With PET-OMat-S (machine-learned potential), we obtain for Sn5GeSi5C (Cm) an enthalpy of formation of 0.31 eV per atom.
With LDA, we obtain for a 2D form of monoclinic S2SnTe2Zr (Pm, #6) (3L) (remark: doubtful) a work function of 5.65 eV.
With mBEEF, we obtain for cubic AsCrSe (P213, #198) a magnetic moment per atom of 1.00 Bohr magnetons per atom.
Calculations on the (100) surface of tetragonal GeNi3Se4 (I-42m, #121) (13.4 Å thick) with r²SCAN yield a density of states within about 0.2 eV of the Fermi energy of 0.692 states/eV per atom.
Calculations on the (100) surface of tetragonal Fr2NbRbTe4 (I-42m, #121) (13.8 Å thick) with HSE (remark: doubtful: the cells may differ in a second way, such as a distortion that only some of them made, so their differences needn't come from the stated change) yield an E_vac − E_VBM of 5.22 eV.
Calculations on the (100) surface of CaMg2Zn9 (C2/m) (12.7 Å film) with PET-MAD-S 1.6 (machine-learned potential) yield a surface energy γ of 1.09 J m⁻².
Calculations on the (110) surface of cubic Cs2F6NaTi (Fm-3m, #225) (6.2 Å thick) with HISS yield a calculated energy band gap of 3.80 eV.
Calculations on the (001) surface of monoclinic gallium orthotantalate (C2/m, #12) (12.8 Å thick) with GGA-PBEsol yield a conduction band minimum below the vacuum level of 3.36 eV.
With HSE, we obtain for the (100) surface of BaMgPtGe2 (I-4m2) (6.6 Å film) a calculated energy band gap of 0.00 eV.
With r²SCAN, we obtain for a bromine atom occupying a sulfur lattice site (site 2 of 3) in wurtz-stannite Ag2CdGeS4 (substituted fraction x = 1/16) a substitutional energy of 0.82 eV.
With GGA-PBEsol, we obtain for the (100) surface of orthorhombic Co2Ni4Pt (Imm2, #44) (6.3 Å thick) a density of states within about 0.2 eV of the Fermi energy of 1.314 states/eV per atom, a near-EF spin polarization of -71.96 % and a maximum local spin moment of 2.020 μ_B.
With PET-OMat-S (machine-learned potential), we obtain for neutral antisite platinum on the gold sublattice in tetragonal AuPt3Si4Sr2 (P-4m2, #115) (pure-element reservoirs, 40-atom supercell) a ΔEf of -1.12 eV.
Calculations on the (100) surface of tetragonal AuHfNb (P4/nmm, #129) (6.8 Å thick) with GGA-PBEsol yield a calculated energy band gap of 0.00 eV.
With HISS, we obtain for the (11-20) surface of hexagonal NTiZr2 (P63/mmc, #194) (7.9 Å thick) a work function of 3.03 eV.
Calculations on the (100) surface of tetragonal Cl5Cs2Ni (I4mm, #107) (10.8 Å thick) with r²SCAN yield a magnetic moment per atom of 0.12 Bohr magnetons per atom.
With HISS, we obtain for the (001) surface of orthorhombic Hf3InTi (Cmcm, #63) (6.5 Å thick) a density of states within about 0.2 eV of the Fermi energy of 0.875 states/eV per atom.
Calculations on the (110) surface of TiNi2Cu (P4/mmm) (10.7 Å film) with r2SCAN+rVV10 yield a work function of 4.74 eV.
With LDA, we obtain for orthorhombic caesium peroxide (Cmce, #64) a calculated direct band gap of 1.566 eV.
With AM05, we obtain for the (100) surface of Fe4Pd4Ni5 (I4/m) (14.0 Å film) a magnetic moment per atom of 1.28 Bohr magnetons per atom.
With GGA-PBEsol, we obtain for an aluminum atom occupying a germanium lattice site (next to 1 S) in monoclinic Ge3S2SnTe2 (Pm, #6) (substituted fraction x = 1/12) an a of 6.040 angstrom, a lattice constant b of 4.068 angstrom, a cell length c of 7.991 angstrom, a mean dopant–nearest-neighbour distance of 2.422 angstrom and an atomic volume change ΔΩ/Ω0 of -1.732 %.
With optB88-vdW, we obtain for V12AlSn3 (Fm-3) (remark: doubtful: it includes the strain energy of another functional's geometry) a ΔE_mix vs. Pm-3n V3Sn and Pm-3n V3Al of -12.93 meV per atom.
With r2SCAN+SOC, we obtain for monoclinic Ge5Mo3Si3V (Pm, #6) a density of states within about 0.4 eV of the Fermi energy of 0.258 states/eV per atom.
Calculations on monoclinic AgGaO8Se2 (C2/m, #12) with r²SCAN yield an a of 8.141 angstrom, a lattice constant b of 5.402 angstrom and a cell length c of 7.268 angstrom.
With GGA-PBEsol, we obtain for a nickel atom occupying a rhodium lattice site in a sheet of AlCl6Rh (substituted fraction x = 1/4) a substitutional energy of 0.81 eV.
Calculations on tetragonal AuNi (P4/nmm, #129) with PBEsol+DMFT yield a largest screened d-shell local moment in the paramagnetic phase of 0.408 μ_B, a max. instantaneous d moment of 1.031 μ_B and a quasiparticle mass renormalization of 2.682.
With GGA-PBEsol, we obtain for a neutral Ti vacancy (site 2 of 2) in ZrTi3O8 (P-4m2) (48-atom cell, from the pure elements) a ΔEf of 15.74 eV.
With HSE, we obtain for a zirconium atom occupying a tantalum lattice site (site 2 of 2) in tetragonal NbRu6Ta2Ti3 (P4mm, #99) (substituted fraction x = 1/4) (remark: doubtful: it includes the strain energy of another functional's geometry) a substitutional energy of -0.72 eV.
Calculations on the (100) surface of tetragonal Al2SmZn2 (I4/mmm, #139) (4.1 Å thick) with r²SCAN (remark: not the ground state) yield a density of states within about 0.2 eV of the Fermi energy of 1.870 states/eV per atom, a near-EF spin polarization of 65.81 % and a maximum local spin moment of 5.442 μ_B.
Calculations on neutral antisite selenium on the platinum sublattice (site 1 of 5) in trigonal Pt5S4Se3Te3 (P3m1, #156) (pure-element reservoirs, 45-atom supercell) with SOGGA (remark: doubtful: it includes the strain energy of another functional's geometry) yield a ΔEf of 1.40 eV.
Calculations on the (001) surface of orthorhombic Cu5PtZn6 (Immm, #71) (5.7 Å thick) with SG4 yield a work function of 4.35 eV.
Calculations on tetragonal AgIn2SnSr (I4mm, #107) with r²SCAN yield an a of 4.655 angstrom and a cell length c of 12.48 angstrom.
Calculations on a neutral calcium monovacancy in hexagonal Ca2Cu3Ge (P63/mmc, #194) (pure-element reservoirs, 36-atom supercell) with HSE (remark: doubtful: it includes the strain energy of another functional's geometry) yield a ΔEf of 0.68 eV.